[PBEsol] MgPb [Pmma], -1.5% biaxial strain in the (001) plane (remark: doubtful): density of states within about 0.2 eV of the Fermi level = 0.396 states/eV per atom
[PET-MAD-S 1.6+D3(BJ) (machine-learned potential)] ordered Hf0.25Zr0.75O2 [Pmm2, no. 25], biaxially strained by +0.8% in the (100) plane (remark: without LO-TO splitting): top optical phonon = 699 cm-1